## HfSnS4 in P3m1, -1% biaxial strain in the (0001) plane
PET-OMat-S+D3(BJ) (machine-learned potential) results
strain energy per atom: 2.358 meV/atom
mean in-plane normal stress in the tension-positive convention: -1.725 GPa